Simulation summary

(01-12) rhombohedral FeBiO3 surface by r2SCAN+U -> γ_surf 0.72 J/m²
(10-1) CaBeC2O6 surface (space group C2) by r2SCAN meta-GGA -> γ_surf 0.59 J/m²
(111) BiPt4Sc4Sb3 surface (space group P-43m) by r2SCAN meta-GGA (remark: may be polar) -> γ_surf 1.45 J/m²
(11-20) MoLaN3 surface (space group R3c) by DFT (PBEsol) -> γ_surf 1.27 J/m²